Calculated properties

o-HfO2 in Pca21, orthorhombic, Ti–vacancy complex (Ti_Hf–Va_O), charge -2, spin 1, on the O site with 4 Hf at a mean 2.18 Å, about C1 symmetry, nucleus: Ti with 6 O at 2.19 to 2.36 Å, part of the defect and with the most spin by PBEsol on HSE06 geometries (remark: the electron may be partly the host's own) => N↑ − N↓ in the atom's Voronoi cell 1.415 electrons